Within PET-OMAD-S (machine-learned potential), BaO8SSeSr (space group P3m1, trigonal) ((10-10) biaxial strain, ε = -1%) is found to have an E_strain of -0.303 meV/atom and an avg. in-plane stress (+ = tension) of -0.518 GPa.

Within rVV10, Br2FLa (space group P6_3/mmc, hexagonal) (uniaxial [11-20] strain of +1.5%) is found to have an E_strain of 1.268 meV/atom and a uniaxial tensile stress (negative in compression) of 1.002 GPa.

Within r2SCAN, 4H-SZn (uniaxial [0001] strain of -0.8%) is found to have an E_strain of 0.566 meV/atom and a uniaxial tensile stress (negative in compression) of -1.083 GPa.

CGeSi10 (space group P3m1, trigonal) ((0001) biaxial strain, ε = -2%) was studied in GFN1-xTB (tight binding), where its E_strain equals 10.62 meV/atom and its avg. in-plane stress (+ = tension) equals -4.164 GPa.